Calculated properties

Compound  Case  Method  Remark  Result
6-layer MoS2 polytype stacked AbA CaC BcB CaC AbA BcB (anion sites in capitals, lettered from the bottom)  sites labeled bottom to top, uppercase for anions and lowercase for cations  LDA  not checked against measurements  spacing between the facing atomic planes of layers 1 and 2 (from the bottom) 2.889 Å; spacing between the facing atomic planes of layers 2 and 3 (from the bottom) 2.896 Å; spacing between the facing atomic planes of layers 3 and 4 (from the bottom) 2.897 Å; spacing between the facing atomic planes of layers 4 and 5 (from the bottom) 2.894 Å; spacing between the facing atomic planes of layers 5 and 6 (from the bottom) 2.889 Å
4-layer GaSe stack with AbbA BaaB AbbA BaaB stacking  sites labeled bottom to top, uppercase for anions and lowercase for cations  r2SCAN+rVV10  -  spacing between the facing atomic planes of layers 1 and 2 (from the bottom) 3.321 Å; spacing between the facing atomic planes of layers 2 and 3 (from the bottom) 3.318 Å; spacing between the facing atomic planes of layers 3 and 4 (from the bottom) 3.321 Å